At the r2SCAN+U level, Mn3Cr2V(PO4)6 in P1 shows an electron density of states mass of 1.4 m_e, an effective density of conduction states at 300 K of 4.3e+19 per cm³, a distance to the next conduction band of its spin of 0.45 eV, a distance to the conduction bottom of the other spin of 0.28 eV, a hole mass of 26 m_e and a hole density of states mass of 8.3 m_e. According to r2SCAN+rVV10, CsLiZnCl4 in P21/m has an electron density of states mass of 0.47 m_e, an effective density of conduction states at 300 K of 8.1e+18 per cm³, a distance to the next conduction band of 0.99 eV, a hole mass of 1.8 m_e, a hole density of states mass of 4.7 m_e and an effective density of valence states at 300 K of 2.6e+20 per cm³. According to r²SCAN, monoclinic SrTi(AsO₄)₂ in C2/m has an electron density of states mass of 3.3 m_e, an effective density of conduction states at 300 K of 1.5e+20 per cm³, a distance to the next conduction band of 0.42 eV, a hole mass of 3.0 m_e, a hole density of states mass of 5.3 m_e and an effective density of valence states at 300 K of 3e+20 per cm³. At the r2SCAN+rVV10 level, tetragonal Cs₃Mg₂Br₅Cl₂ in I4/mmm shows an electron density of states mass of 0.51 m_e, an effective density of conduction states at 300 K of 9.1e+18 per cm³, a distance to the next conduction band of 0.79 eV, a hole mass of 4.4 m_e, a hole density of states mass of 10 m_e and an effective density of valence states at 300 K of 7.9e+20 per cm³.